monoclinic RhTeBr (space group C2/m, #12), isolated sheet, 1 monolayer; HSE06+D3; theoretical smallest direct gap: 2.203 eV
Mg2C3 (space group Pnnm), (001) surface, 9.3 Å film; hybrid DFT (HSE06); theoretical smallest direct gap: 1.706 eV
hexagonal CaCuBi(101̄0) (space group P6̄2m, #189), 6.2 Å thick film; hybrid DFT (HSE06) (remark: doubtful); theoretical smallest direct gap: 0.296 eV
orthorhombic Hg₂SeTe(110) (space group Pmn2₁, #31), 12.0 Å thick film; hybrid DFT (HSE06) (remark: doubtful: the cells may differ in a second way, such as a distortion that only some of them made, so their differences needn't come from the stated change); theoretical smallest direct gap: 1.781 eV
InSbSeTe2 (space group R-3m), sheet, 2 layers; rev-vdW-DF2; theoretical smallest direct gap: 0.439 eV
orthorhombic W₂SeTe₃ (space group Pmc2₁, #26); r²SCAN+rVV10; theoretical smallest direct gap: 1.025 eV
tetragonal GaAl₄N₅(100) (space group I4̄, #82), 10.4 Å thick film; TASK; theoretical smallest direct gap: 1.919 eV
marrite (AgPbAsS₃), (001)-oriented surface, 7.2 Å thick film; DFT (PBEsol); theoretical smallest direct gap: 1.252 eV